Computed values

When a Ru substitutional on Fe (Ru(Fe)) in tetragonal MnFeSi₂ [P4/mmm] (site fraction 1/8) is calculated with HSE12s, the density of states within about 0.4 eV of the Fermi level is 0.389 states/eV per atom.